Computed values

* L12 Al₃Dy, (111) slab, 7.3 Å thick layer: GGA-PBEsol electronic DOS in a window of about ±0.2 eV centered on the Fermi energy 2.063 states/eV per atom, spin polarization near E_F -65.27 %, maximum site-projected spin moment 4.793 Bohr magnetons
* CuScMg₂ (space group I4/mmm, No. 139): vdW-DF3-opt2 electronic DOS in a window of about ±0.2 eV centered on the Fermi energy 0.739 states/eV per atom
* Pd2ZnIn2 (space group P4/mbm), (100) surface, 10.3 Å film: rev-vdW-DF2 electronic DOS in a window of about ±0.2 eV centered on the Fermi energy 0.442 states/eV per atom
* RhMnZr₂, (110) thin film, thickness ~11 Å, Ti replacing the outermost Mn atoms: EV93 electronic DOS in a window of about ±0.2 eV centered on the Fermi energy 0.862 states/eV per atom, spin polarization near E_F 16.26 %, maximum site-projected spin moment 1.027 Bohr magnetons
* Ti3Co2Au3 (space group P-62m), (10-10) surface, 17.6 Å film: HSE electronic DOS in a window of about ±0.2 eV centered on the Fermi energy 0.521 states/eV per atom
* Sn₅In₂ (space group Immm, No. 71), (100) slab, 5.0 Å thick layer: r²SCAN (remark: doubtful) electronic DOS in a window of about ±0.2 eV centered on the Fermi energy 0.594 states/eV per atom
* Au₂YMg (space group P6₃/mmc, No. 194), (101̄0) slab, 12.0 Å thick layer: SOGGA (remark: doubtful) electronic DOS in a window of about ±0.2 eV centered on the Fermi energy 0.576 states/eV per atom
* CaPd2InGa, (100) film, about 9 Å thick (on the ordered crystal's own axes), with Al for the outermost Ga: HSE electronic DOS in a window of about ±0.2 eV centered on the Fermi energy 0.411 states/eV per atom
* AlRh₅Ti₄ (space group P4/mmm, No. 123): GGA-PBEsol electronic DOS in a window of about ±0.2 eV centered on the Fermi energy 0.933 states/eV per atom, G_Hill 68.80 GPa, VRH Young's modulus 186.1 GPa, elastic stiffness c11 326.6 GPa, elastic stiffness c12 125.9 GPa, elastic stiffness c13 176.4 GPa
* NiZr₂P₂ (space group P6₃/mmc, No. 194), (101̄0) slab, 6.5 Å thick layer: r²SCAN (remark: doubtful) electronic DOS in a window of about ±0.2 eV centered on the Fermi energy 0.429 states/eV per atom
* Fe3CoNi (space group R3m), (11-20) surface, 6.1 Å film: r²SCAN (remark: not the ground state) electronic DOS in a window of about ±0.2 eV centered on the Fermi energy 0.749 states/eV per atom, spin polarization near E_F -56.78 %, maximum site-projected spin moment 3.171 Bohr magnetons
* Ag₅Pt (space group P4/mmm, No. 123), (110) slab, 6.0 Å thick layer: r²SCAN (remark: doubtful) electronic DOS in a window of about ±0.2 eV centered on the Fermi energy 0.404 states/eV per atom